Simulation summary

Dy2SbSe (space group Pmmn) / r²SCAN+rVV10 / shear modulus 46 GPa / Young's modulus 115 GPa